{"compound": "bare Si(100) slab with p(2×2) dimer buckling", "system": "Cl atom (bonded to Si of the surface) of reacted SiMeCl3 (split into CH3Cl2Si (on Si) and Cl (on Si)), coverage 0.85 per nm²", "method": "r²SCAN ΔSCF on r²SCAN+rVV10 geometries", "remark": "not checked against measurements; other products may be lower", "core-level Cl 2p3/2 binding-energy shift (relative to Cl bonded to Si in gaseous SiMeCl3) [eV]": -2.19, "initial-state part of the Cl 2p3/2 shift (relative to Cl bonded to Si in gaseous SiMeCl3) [eV]": -0.04, "final-state (screening) part of the Cl 2p3/2 shift (relative to Cl bonded to Si in gaseous SiMeCl3) [eV]": -2.15}